- Ca$_{3}$Au (Cmcm, no. 63): DFT (r2SCAN) energy of formation -0.49 eV per atom
- Hg$_{2}$Sb$_{3}$I (C2/c, no. 15): r²SCAN+rVV10 energy of formation -0.12 eV per atom
- Y2Zr4Zn3N3 (C2/c): DFT (r2SCAN) energy of formation -1.13 eV per atom
- Mg$_{3}$Pd$_{2}$Ga$_{4}$ (C2/m, no. 12): DFT (r2SCAN) energy of formation -0.43 eV per atom
- Ir2NiGe (Fmmm): DFT (r2SCAN) energy of formation -0.11 eV per atom
- Y$_{2}$MnGa$_{6}$ (Fm$\bar{3}$m, no. 225): DFT (r2SCAN) energy of formation -0.59 eV per atom
- BeInAlS$_{4}$ (I$\bar{4}$, no. 82): DFT (r2SCAN) energy of formation -1.07 eV per atom
- Hf$_{5}$CuPb$_{3}$ (P6$_{3}$/mcm, no. 193): DFT (r2SCAN) energy of formation -0.18 eV per atom
- Sc2Ni4AlGe3 (P-4m2): DFT (r2SCAN) energy of formation -0.64 eV per atom
- Y$_{3}$Ni$_{2}$RhIn$_{3}$ (P$\bar{6}$2m, no. 189): DFT (r2SCAN) energy of formation -0.61 eV per atom
- La$_{2}$RhSn$_{4}$ (Amm2, no. 38): DFT (r2SCAN) energy of formation -0.79 eV per atom
- NaZn(OH)$_{3}$ (P4$_{2}$bc, no. 106): DFT (r2SCAN) energy of formation -1.37 eV per atom